First-principles data

bare Ru(0001) versus amorphous SiO2 with 4.1 OH per nm², initial uptake of tricarbonyl(trimethylenemethane)ruthenium after the inhibitor 1,3-dimethylimidazol-2-ylidene (100 Pa; a full layer wherever it stays), precursor at 10 Pa / transition-state theory on optB88-vdW//r2SCAN+rVV10 (no better than guessing on published processes) (remark: r2SCAN+rVV10 missed its lab check on sticking probabilities; first steps on ideal surfaces, not a film's selectivity; one patch of a glass that a learned potential made; the limits are for a further step that takes 1 s or no time; the reference surface relaxed to a lower form; the slab has a lower form; this approach missed its lab check on selectivity; uptake on Ru(0001) may be too low; uptake on SiO2 may be too high) / lower limit of the common logarithm of the Ru(0001)-to-SiO2 uptake-rate ratio at 150 °C: -39.3 / lower limit of the common logarithm of the Ru(0001)-to-SiO2 uptake-rate ratio at 250 °C: -31.7 / lower limit of the common logarithm of the Ru(0001)-to-SiO2 uptake-rate ratio at 350 °C: -26.6 / upper limit of the common logarithm of the uptake rate on Ru(0001) divided by that on SiO2, 150 °C: -38.1 / upper limit of the common logarithm of the uptake rate on Ru(0001) divided by that on SiO2, 250 °C: -28.3 / upper limit of the common logarithm of the uptake rate on Ru(0001) divided by that on SiO2, 350 °C: -23.1